Simulation summary

[r2SCAN] cubic Y2O3 in Ia-3, Co on Y's site, on the Y site with 6 O neighbours at a mean 2.28 Å, net spin 3 μB at charge +1 and 4 μB at charge 0, in a metastable form at charge +1 (remark: the same atoms are lower as another defect; the host also self-traps holes; from an extrapolated curve; such barriers missed their lab check, and real ones can be far lower): classical activation energy for hole capture at charge 0, from the CC diagram = 0.03 eV, Marcus-theory energy barrier to hole capture, initial charge 0 = 0.03 eV
[r2SCAN] rutile TiO2, Hg at the Ti position, net spin moment: 1 μB for charge +1, 0 μB for charge 0 (remark: one charge is never the lowest (negative U); depends on the cell's size; such barriers missed their lab check, and real ones can be far lower): classical thermal barrier for electron capture from the 1D configuration-coordinate model, starting charge state +1 = 0.40 eV
[DD-r2SCAN] rutile GeO2 in P42/mnm, W on Ge's site, net spin 1 μB at charge +1 and 2 μB at charge 0 (remark: such barriers missed their lab check, and real ones can be far lower): classical thermal barrier for electron capture from the 1D configuration-coordinate model, starting charge state +1 = 0.02 eV, Marcus activation energy for electron capture by the defect in charge state +1 = 0.02 eV, classical activation energy for hole capture at charge 0, from the CC diagram = 2.41 eV, Marcus-theory energy barrier to hole capture, initial charge 0 = 2.37 eV
[HSE06] zinc-blende GaP in F-43m, Ga on P's site, net spin 2 μB at charge 0 and 1 μB at charge -1 (remark: the spin is unsure; the carrier changes its orbital on the way; from an extrapolated curve; such barriers missed their lab check, and real ones can be far lower): classical thermal barrier for electron capture from the 1D configuration-coordinate model, starting charge state 0 = 0.87 eV, classical activation energy for hole capture at charge -1, from the CC diagram = 0.44 eV
[HISS] bixbyite In2O3 in Ia-3, Mo on In's site next to a vacancy of In, on the In site with 6 O neighbours at a mean 2.19 Å and the In site with 6 O neighbours at a mean 2.19 Å, net spin 1 μB at charge +3 and 0 μB at charge +2 (remark: one charge is never the lowest (negative U); a lower electronic state was found; the host also self-traps holes; such barriers missed their lab check, and real ones can be far lower): classical activation energy for hole capture at charge +2, from the CC diagram = 0.02 eV, Marcus-theory energy barrier to hole capture, initial charge +2 = 0.02 eV
[DD-r2SCAN] wurtzite AlN in P63mc, Hf on Al's site, net spin 1 μB at charge 0 and 2 μB at charge -1 (remark: the spin is unsure; such barriers missed their lab check, and real ones can be far lower): classical thermal barrier for electron capture from the 1D configuration-coordinate model, starting charge state 0 = 0.02 eV, Marcus activation energy for electron capture by the defect in charge state 0 = 0.02 eV
[r2SCAN] hexagonal La2O3 in P-3m1, C on O's site, net spin 0 μB at charge +4 and 1 μB at charge +3, in a metastable form at charge +3 (remark: it has rearranged away from the named sites; one charge is never the lowest (negative U); the host also self-traps holes; such barriers missed their lab check, and real ones can be far lower): classical activation energy for hole capture at charge +3, from the CC diagram = 0.30 eV, Marcus-theory energy barrier to hole capture, initial charge +3 = 0.41 eV
[HSE06] monoclinic HfO2 in P21/c, no. 14, C–La defect pair (C_O–La_Hf), O site with Hf coordination number 4 and average bond distance 2.20 Å, supercell moment 1 μB for charge 0, 0 μB for charge -1 (remark: such barriers missed their lab check, and real ones can be far lower): classical thermal barrier for electron capture from the 1D configuration-coordinate model, starting charge state 0 = 0.48 eV, Marcus activation energy for electron capture by the defect in charge state 0 = 0.40 eV
[r2SCAN] ZnTe in F-43m, Cl on Te's site, net spin 1 μB at charge 0 and 0 μB at charge -1 (remark: one charge is never the lowest (negative U); one vibration describes it poorly; such barriers missed their lab check, and real ones can be far lower): classical thermal barrier for electron capture from the 1D configuration-coordinate model, starting charge state 0 = 0.22 eV
[DD-r2SCAN] ordered Hf0.5Zr0.5O2 in Pc, no. 7, Ta–H defect pair (Ta_Hf–H_i), net spin moment: 0 μB for charge +2, 1 μB for charge +1 (remark: one charge is never the lowest (negative U); the pair isn't bound at some charges; from an extrapolated curve; such barriers missed their lab check, and real ones can be far lower): classical thermal barrier for electron capture from the 1D configuration-coordinate model, starting charge state +2 = 0.12 eV
[HSE06] h-BN, interstitial H atom, net spin moment: 1 μB for charge 0, 0 μB for charge -1 (remark: one charge is never the lowest (negative U); from an extrapolated curve; such barriers missed their lab check, and real ones can be far lower): classical thermal barrier for electron capture from the 1D configuration-coordinate model, starting charge state 0 = 0.76 eV
[DD-r2SCAN] c-BAs, interstitial H atom, spin state with total moment 1 μB for defect charge 0 and 0 μB for defect charge -1, metastable form of the defect at charge 0 (remark: from an extrapolated curve; such barriers missed their lab check, and real ones can be far lower): classical thermal barrier for electron capture from the 1D configuration-coordinate model, starting charge state 0 = 1.10 eV
[HSE06] fluorite CaF2, Y at the Ca position, net spin moment: 0 μB for charge +1, 1 μB for charge 0 (remark: one charge is never the lowest (negative U); from an extrapolated curve; such barriers missed their lab check, and real ones can be far lower): classical thermal barrier for electron capture from the 1D configuration-coordinate model, starting charge state +1 = 0.17 eV, Marcus activation energy for electron capture by the defect in charge state +1 = 0.18 eV
[r2SCAN] MgO in Fm-3m, C on O's site, net spin 1 μB at charge +3 and 2 μB at charge +2, in a metastable form at charge +2 (remark: it has rearranged away from the named sites; one charge is never the lowest (negative U); a lower electronic state was found; from an extrapolated curve; such barriers missed their lab check, and real ones can be far lower): classical thermal barrier for electron capture from the 1D configuration-coordinate model, starting charge state +3 = 0.19 eV
[HSE06] 4H-SiC, Sc–vacancy defect pair (Sc_Si–V_C), hexagonal C site plus cubic (k) Si site, M(q = 0) = 1 μ_B, M(q = -1) = 0 μ_B (remark: the spin is unsure; such barriers missed their lab check, and real ones can be far lower): classical thermal barrier for electron capture from the 1D configuration-coordinate model, starting charge state 0 = 0.39 eV, Marcus activation energy for electron capture by the defect in charge state 0 = 0.28 eV, classical activation energy for hole capture at charge -1, from the CC diagram = 1.65 eV, Marcus-theory energy barrier to hole capture, initial charge -1 = 1.52 eV
[DD-r2SCAN] GaAs, interstitial Mo atom, net spin moment: 2 μB for charge +2, 1 μB for charge +1 (remark: from an extrapolated curve; such barriers missed their lab check, and real ones can be far lower): classical thermal barrier for electron capture from the 1D configuration-coordinate model, starting charge state +2 = 1.03 eV, classical activation energy for hole capture at charge +1, from the CC diagram = 0.09 eV
[DD-r2SCAN] ZnGaInO4 in P2/m, no. 10, N–vacancy defect pair (N_O–V_Zn), cation-ordered structure, O site coordinated by 2 Ga + 2 Zn (mean distance 1.99 Å), total magnetic moment 2 μB for q = +1 and 1 μB for q = 0 (remark: one charge is never the lowest (negative U); from an extrapolated curve; such barriers missed their lab check, and real ones can be far lower): classical activation energy for hole capture at charge 0, from the CC diagram = 0.50 eV
[r2SCAN] rutile SnO2 in P42/mnm, interstitial O, net spin 1 μB at charge +1 and 0 μB at charge 0 (remark: one charge would lose its carrier to a band; such barriers missed their lab check, and real ones can be far lower): classical thermal barrier for electron capture from the 1D configuration-coordinate model, starting charge state +1 = 0.02 eV
[HSE06] beta-Ga2O3, Al–vacancy defect pair (Al_Ga–V_O), O site with 3 Ga neighbours at a mean 1.91 Å and Ga site with 6 O neighbours at a mean 2.00 Å, magnetic moment 0 μ_B at q = +2 and 1 μ_B at q = +1, metastable configuration at q = +2 (remark: one charge is never the lowest (negative U); the pair isn't bound at some charges; one vibration describes it poorly; from an extrapolated curve; such barriers missed their lab check, and real ones can be far lower): classical thermal barrier for electron capture from the 1D configuration-coordinate model, starting charge state +2 = 0.24 eV, Marcus activation energy for electron capture by the defect in charge state +2 = 0.14 eV
[DD-r2SCAN] Si, Sn–Zn defect pair (Sn_Si–Zn_Si), net spin moment: 1 μB for charge -1, 0 μB for charge -2 (remark: such barriers missed their lab check, and real ones can be far lower): classical thermal barrier for electron capture from the 1D configuration-coordinate model, starting charge state -1 = 0.01 eV, Marcus activation energy for electron capture by the defect in charge state -1 = 0.02 eV, Marcus-theory energy barrier to hole capture, initial charge -2 = 1.18 eV
[HSE06] sapphire (Al2O3), Pt at the Al position, net spin moment: 1 μB for charge -4, 0 μB for charge -5 (remark: it has rearranged away from the named sites; one charge is never the lowest (negative U); the same atoms are lower as another defect; an unsure charge correction; one vibration describes it poorly; such barriers missed their lab check, and real ones can be far lower): classical thermal barrier for electron capture from the 1D configuration-coordinate model, starting charge state -4 = 0.31 eV, Marcus activation energy for electron capture by the defect in charge state -4 = 0.05 eV
[HISS] zircon-type ZrSiO4, Si vacancy, spin state with total moment 1 μB for defect charge -1 and 0 μB for defect charge -2, metastable form of the defect at charge -1 (remark: one charge is never the lowest (negative U); from an extrapolated curve; such barriers missed their lab check, and real ones can be far lower): classical activation energy for hole capture at charge -2, from the CC diagram = 0.71 eV
[HSE06] wurtzite GaN in P63mc, Zn on Ga's site next to a vacancy of Ga, net spin 3 μB at charge -1 and 2 μB at charge -2 (remark: the spin is unsure; the pair isn't bound at some charges; from an extrapolated curve; such barriers missed their lab check, and real ones can be far lower): classical thermal barrier for electron capture from the 1D configuration-coordinate model, starting charge state -1 = 0.52 eV
[r2SCAN] monoclinic ZrO2, Pb at the Zr position, net spin moment: 1 μB for charge -1, 0 μB for charge -2 (remark: one charge is never the lowest (negative U); such barriers missed their lab check, and real ones can be far lower): classical thermal barrier for electron capture from the 1D configuration-coordinate model, starting charge state -1 = 0.31 eV, Marcus activation energy for electron capture by the defect in charge state -1 = 0.30 eV